Calculated properties

compound & symmetry & system & method & remark & result \\
\hline
Co4Ni3 & Immm & (100) surface, 3.6 Å film & r2SCAN+rVV10 & - & density of states within about 0.2 eV of the Fermi level 0.795 states/eV per atom; spin polarisation near the Fermi level -67.51 %; largest spin moment on one atom 2.142 μB \\
CaRu2O6 & No. 162 & neutral calcium on the ruthenium site, supercell size: 27 atoms & PBEsol+SOC & doubtful: a missing or small moment may come from starting with too little spin, or none & net spin moment of the cell 0.169 μB; largest spin moment on one atom 0.039 μB \\
Ta5Mo & No. 164 & - & DFT-PBEsol & - & bulk modulus 218 GPa \\
rhombohedral HoOF & - & - & MACE-MPA-0+D3(BJ) (machine-learned potential) & - & volume 13.1 Å³/atom \\
HfZr3NbN5 & No. 107 & neutral niobium on the hafnium site, 50 atoms per supercell, pure elements as reference & hybrid DFT (HSE06) & doubtful: it includes the strain energy of another functional's geometry & defect formation energy 1.24 eV \\
ScZr3Cu4 & No. 123 & - & DFT-PBEsol & without LO-TO splitting & top optical phonon 222 cm-1 \\
HPN2 & P212121 & (100) surface, 9.3 Å film & HISS & - & electron affinity 3.08 eV \\
RbLiRhF6 & No. 149 & - & SevenNet-0+D3(BJ) (machine-learned potential) & - & elastic constant C44 13.99 GPa; Poisson's ratio (Hill average) 0.332; longitudinal speed of sound in a polycrystal 3.518 km/s; transverse speed of sound in a polycrystal 1.766 km/s; elastic Debye temperature 232.8 K \\
tetragonal scheelite LuNbO4(001) slab & - & 5.4 Å slab & hybrid DFT (HSE06) & - & electron affinity 2.50 eV \\
InAl3P3As & No. 5 & neutral aluminum vacancy (next to 1 As and 3 P), 48 atoms per supercell, pure elements as reference & MACE-MPA-0 (machine-learned potential) & - & defect formation energy 2.87 eV \\
Ru3Co2Cu(010) slab & No. 38 & 7.9 Å slab & DFT (r2SCAN) & - & net moment 0.92 μB/atom \\
Pd2NiF8(100) slab & No. 12 & 13.4 Å slab & DFT (r2SCAN) & not the ground state & work function 6.93 eV \\